Sc2InN (P63/mmc), temperature: 750 by Boltzmann equation in the hybrid HSE06 -> average fractional linewidth Γ/ω at T = 750 K from the HSE06 phonon BTE 2.99 %, relative coherence contribution to the lattice thermal conductivity at 750 K (BTE, HSE06) 2.52 %